Simulation summary

1. Mg-Au-Zn compound Mg<sub>2</sub>Au<sub>6</sub>Zn (P4<sub>2</sub>/mnm): r²SCAN ρ × λ (worst axis) 16.5 ×10⁻¹⁶ Ω m²